Simulation summary

Within transition-state theory with Eckart tunneling on PW6B95-D3(BJ)//ωB97X-D3(BJ), the gas-phase insertion SiF4 + SiHCl → SiHClFSiF3 (remark: the same calculation in ωB97M-V missed its lab check on rates; may be far slower at low pressure) is found to have a common logarithm of the high-pressure limiting rate coefficient in cm³ molecule⁻¹ s⁻¹ at 100 °C of -18.0, a common logarithm of the high-pressure limiting rate coefficient in cm³ molecule⁻¹ s⁻¹ at 200 °C of -17.0, a common logarithm of the high-pressure limiting rate coefficient in cm³ molecule⁻¹ s⁻¹ at 300 °C of -16.4 and a common logarithm of the high-pressure limiting rate coefficient in cm³ molecule⁻¹ s⁻¹ at 400 °C of -15.9.
the gas-phase reaction SiHCl2I + HI → SiCl2I2 + H2 was studied in transition-state theory with Eckart tunneling on PBE0-D3(BJ)//ωB97X-D3(BJ) (remark: the same calculation in ωB97M-V missed its lab check on rates), where its common logarithm of the high-pressure limiting rate coefficient in cm³ molecule⁻¹ s⁻¹ at 100 °C equals -35.7, its common logarithm of the high-pressure limiting rate coefficient in cm³ molecule⁻¹ s⁻¹ at 200 °C equals -31.0, its common logarithm of the high-pressure limiting rate coefficient in cm³ molecule⁻¹ s⁻¹ at 300 °C equals -27.9 and its common logarithm of the high-pressure limiting rate coefficient in cm³ molecule⁻¹ s⁻¹ at 400 °C equals -25.7.
Within transition-state theory with Eckart tunneling on r²SCAN-D4//ωB97X-D3(BJ), the homogeneous gas reaction in which Mo(CH2CHCHCH2)2 oxidatively adds H2O to afford MoH(CH2CHCHCH2)2(OH) (remark: the same calculation in ωB97M-V missed its lab check on rates; needs a change of spin, so may be far slower; another path, which needs no crossing of spins, may set the rate; may be far slower at low pressure) is found to have a log10 k_HPL (singlet pathway, T = 100 °C, k in cm³/molecule/s) of -21.5, a log10 k_HPL (singlet pathway, T = 200 °C, k in cm³/molecule/s) of -20.1, a log10 k_HPL (singlet pathway, T = 300 °C, k in cm³/molecule/s) of -19.1 and a log10 k_HPL (singlet pathway, T = 400 °C, k in cm³/molecule/s) of -18.4.
the gas-phase oxidative addition Ru(C2H5)Cp(CO) + HBr → RuH(C2H5)CpBr(CO) was studied in transition-state theory with Eckart tunneling on PBE0-D3(BJ)//ωB97X-D3(BJ) (remark: the same calculation in ωB97M-V missed its lab check on rates; may be far slower at low pressure), where its common logarithm of the high-pressure limiting rate coefficient in cm³ molecule⁻¹ s⁻¹ at 100 °C equals -16.5, its common logarithm of the high-pressure limiting rate coefficient in cm³ molecule⁻¹ s⁻¹ at 200 °C equals -15.7, its common logarithm of the high-pressure limiting rate coefficient in cm³ molecule⁻¹ s⁻¹ at 300 °C equals -15.1 and its common logarithm of the high-pressure limiting rate coefficient in cm³ molecule⁻¹ s⁻¹ at 400 °C equals -14.7.
Within transition-state theory with Eckart tunneling on PW6B95-D3(BJ)//ωB97X-D3(BJ), the gas-phase protolysis MoH2Cp2 + CH3CH2OH → MoH(CH3CH2O)Cp2 + H2 (remark: the same calculation in ωB97M-V missed its lab check on rates) is found to have a common logarithm of the high-pressure limiting rate coefficient in cm³ molecule⁻¹ s⁻¹ at 100 °C of -44.6, a common logarithm of the high-pressure limiting rate coefficient in cm³ molecule⁻¹ s⁻¹ at 200 °C of -38.4, a common logarithm of the high-pressure limiting rate coefficient in cm³ molecule⁻¹ s⁻¹ at 300 °C of -34.2 and a common logarithm of the high-pressure limiting rate coefficient in cm³ molecule⁻¹ s⁻¹ at 400 °C of -31.2.
Within transition-state theory with Eckart tunneling on ωB97M-V//ωB97X-D3(BJ), the gas-phase abstraction Cu(P(CH3)3)(acac) + NH2 → Cu(CH3C(O)CHC(CH2)O)(P(CH3)3) + NH3 (acac: acetylacetonate) (remark: not checked against measurements) is found to have a common logarithm of the high-pressure limiting rate coefficient in cm³ molecule⁻¹ s⁻¹ at 100 °C of -16.6, a common logarithm of the high-pressure limiting rate coefficient in cm³ molecule⁻¹ s⁻¹ at 200 °C of -16.0, a common logarithm of the high-pressure limiting rate coefficient in cm³ molecule⁻¹ s⁻¹ at 300 °C of -15.6 and a common logarithm of the high-pressure limiting rate coefficient in cm³ molecule⁻¹ s⁻¹ at 400 °C of -15.2.
the gas-phase addition pathway from OsO4 + HBr to OsO3(OH)Br was studied in transition-state theory with Eckart tunneling on PBE0-D3(BJ)//ωB97X-D3(BJ) (remark: not checked against measurements; may be far slower at low pressure), where its common logarithm of the high-pressure limiting rate coefficient in cm³ molecule⁻¹ s⁻¹ at 100 °C equals -22.5, its common logarithm of the high-pressure limiting rate coefficient in cm³ molecule⁻¹ s⁻¹ at 200 °C equals -20.4, its common logarithm of the high-pressure limiting rate coefficient in cm³ molecule⁻¹ s⁻¹ at 300 °C equals -19.0 and its common logarithm of the high-pressure limiting rate coefficient in cm³ molecule⁻¹ s⁻¹ at 400 °C equals -18.0.
Within transition-state theory with Eckart tunneling on PBE0-D3(BJ)//ωB97X-D3(BJ), the gas-phase abstraction Cu(hfac)(cod) + OH → Cu(cyclo[CH2CH2CHCHCH2CHCHCH])(hfac) + H2O (cod: 1,5-cyclooctadiene, hfac: hexafluoroacetylacetonate) (remark: not checked against measurements; overstated, as the saddle lies below the reactants) is found to have a common logarithm of the high-pressure limiting rate coefficient in cm³ molecule⁻¹ s⁻¹ at 100 °C of -9.3, a common logarithm of the high-pressure limiting rate coefficient in cm³ molecule⁻¹ s⁻¹ at 200 °C of -9.2, a common logarithm of the high-pressure limiting rate coefficient in cm³ molecule⁻¹ s⁻¹ at 300 °C of -9.2 and a common logarithm of the high-pressure limiting rate coefficient in cm³ molecule⁻¹ s⁻¹ at 400 °C of -9.3.
the gas-phase elimination of N,N'-dimethylacetamidine from Rh(Me-amd)(CO)2 + CH3SH, forming Rh(CH3S)(CO)2 (HMe-amd: N,N'-dimethylacetamidine, Me-amd: N,N'-dimethylacetamidinate) was studied in transition-state theory with Eckart tunneling on PW6B95-D3(BJ)//ωB97X-D3(BJ) (remark: the same calculation in ωB97M-V missed its lab check on rates), where its common logarithm of the high-pressure limiting rate coefficient in cm³ molecule⁻¹ s⁻¹ at 100 °C equals -18.1, its common logarithm of the high-pressure limiting rate coefficient in cm³ molecule⁻¹ s⁻¹ at 200 °C equals -17.4, its common logarithm of the high-pressure limiting rate coefficient in cm³ molecule⁻¹ s⁻¹ at 300 °C equals -16.9 and its common logarithm of the high-pressure limiting rate coefficient in cm³ molecule⁻¹ s⁻¹ at 400 °C equals -16.6.
Within transition-state theory with Eckart tunneling on PBE0-D3(BJ)//ωB97X-D3(BJ), the gas-phase abstraction Ga(C2H5)3 + NH2 → Ga(CH3CH)(C2H5)2 + NH3 (remark: overstated, as the saddle lies below the reactants) is found to have a common logarithm of the high-pressure limiting rate coefficient in cm³ molecule⁻¹ s⁻¹ at 100 °C of -10.4, a common logarithm of the high-pressure limiting rate coefficient in cm³ molecule⁻¹ s⁻¹ at 200 °C of -10.9, a common logarithm of the high-pressure limiting rate coefficient in cm³ molecule⁻¹ s⁻¹ at 300 °C of -11.3 and a common logarithm of the high-pressure limiting rate coefficient in cm³ molecule⁻¹ s⁻¹ at 400 °C of -11.4.
Within transition-state theory with Eckart tunneling on PBE0-D3(BJ)//ωB97X-D3(BJ), the gas-phase abstraction Al(CH3CH(CH3)O)(CH3)2 + Br → Al(CH3CH(CH3)O)(CH2)(CH3) + HBr (remark: the pair may be trapped as a complex) is found to have a common logarithm of the high-pressure limiting rate coefficient in cm³ molecule⁻¹ s⁻¹ at 100 °C of -15.9, a common logarithm of the high-pressure limiting rate coefficient in cm³ molecule⁻¹ s⁻¹ at 200 °C of -15.0, a common logarithm of the high-pressure limiting rate coefficient in cm³ molecule⁻¹ s⁻¹ at 300 °C of -14.4 and a common logarithm of the high-pressure limiting rate coefficient in cm³ molecule⁻¹ s⁻¹ at 400 °C of -14.0.
Within transition-state theory with Eckart tunneling on ωB97M-V//ωB97X-D3(BJ), the gas-phase ligand exchange Ta((CH3)3CN)(N(CH3)2)3 + SiH(CH3)3 → TaH((CH3)3CN)(N(CH3)2)2 + Si(CH3)3(N(CH3)2) (remark: not checked against measurements) is found to have a common logarithm of the high-pressure limiting rate coefficient in cm³ molecule⁻¹ s⁻¹ at 100 °C of -23.7, a common logarithm of the high-pressure limiting rate coefficient in cm³ molecule⁻¹ s⁻¹ at 200 °C of -22.2, a common logarithm of the high-pressure limiting rate coefficient in cm³ molecule⁻¹ s⁻¹ at 300 °C of -21.3 and a common logarithm of the high-pressure limiting rate coefficient in cm³ molecule⁻¹ s⁻¹ at 400 °C of -20.6.
Within transition-state theory with Eckart tunneling on r²SCAN-D4//ωB97X-D3(BJ), the gas-phase protolysis Ir(EtCp)(CO)2 + N2H4 → Ir(NH2NH)(CO)2 + EtCpH (EtCpH: 1-ethylcyclopentadiene) (remark: the same calculation in ωB97M-V missed its lab check on rates) is found to have a common logarithm of the high-pressure limiting rate coefficient in cm³ molecule⁻¹ s⁻¹ at 100 °C of -25.7, a common logarithm of the high-pressure limiting rate coefficient in cm³ molecule⁻¹ s⁻¹ at 200 °C of -23.4, a common logarithm of the high-pressure limiting rate coefficient in cm³ molecule⁻¹ s⁻¹ at 300 °C of -21.9 and a common logarithm of the high-pressure limiting rate coefficient in cm³ molecule⁻¹ s⁻¹ at 400 °C of -20.8.
Within transition-state theory with Eckart tunneling on ωB97M-V//ωB97X-D3(BJ), the gas-phase oxidative addition Ru(Me-amd)2(CO) + N2H4 → Ru(Me-amd)2(NH2)2(CO) (Me-amd: N,N'-dimethylacetamidinate) (remark: this method missed its lab check on rates; spin-contaminated; may be far slower at low pressure) is found to have a common logarithm of the high-pressure limiting rate coefficient in cm³ molecule⁻¹ s⁻¹ at 100 °C of -37.1, a common logarithm of the high-pressure limiting rate coefficient in cm³ molecule⁻¹ s⁻¹ at 200 °C of -32.5, a common logarithm of the high-pressure limiting rate coefficient in cm³ molecule⁻¹ s⁻¹ at 300 °C of -29.3 and a common logarithm of the high-pressure limiting rate coefficient in cm³ molecule⁻¹ s⁻¹ at 400 °C of -27.0.
the gas-phase ligand exchange Ti(CH3)Br3 + Al(CH3)3 → Ti(CH3)2Br2 + Al(CH3)2Br was studied in transition-state theory with Eckart tunneling on ωB97M-V//ωB97X-D3(BJ) (remark: not checked against measurements; a lower saddle may exist; overstated, as the saddle lies below the reactants), where its common logarithm of the high-pressure limiting rate coefficient in cm³ molecule⁻¹ s⁻¹ at 100 °C equals -14.9, its common logarithm of the high-pressure limiting rate coefficient in cm³ molecule⁻¹ s⁻¹ at 200 °C equals -15.0, its common logarithm of the high-pressure limiting rate coefficient in cm³ molecule⁻¹ s⁻¹ at 300 °C equals -15.0 and its common logarithm of the high-pressure limiting rate coefficient in cm³ molecule⁻¹ s⁻¹ at 400 °C equals -15.0.
Within transition-state theory with Eckart tunneling on PBE0-D3(BJ)//ωB97X-D3(BJ), the gas-phase ligand exchange Rh(hfac)(CO)2 + SiH2I2 → RhI(CO)2 + SiH2IOC(CF3)(CHC(CF3)(O)) (hfac: hexafluoroacetylacetonate) (remark: not checked against measurements) is found to have a common logarithm of the high-pressure limiting rate coefficient in cm³ molecule⁻¹ s⁻¹ at 100 °C of -25.9, a common logarithm of the high-pressure limiting rate coefficient in cm³ molecule⁻¹ s⁻¹ at 200 °C of -23.9, a common logarithm of the high-pressure limiting rate coefficient in cm³ molecule⁻¹ s⁻¹ at 300 °C of -22.5 and a common logarithm of the high-pressure limiting rate coefficient in cm³ molecule⁻¹ s⁻¹ at 400 °C of -21.6.